Crystal & Case & Functional & Remark & Total energy with respect to the R3m structure [meV per atom] \\
\hline
moissanite-6H (CSi) & started as P63mc & LDA & doubtful: it includes the strain energy of another functional's geometry & -0.69 \\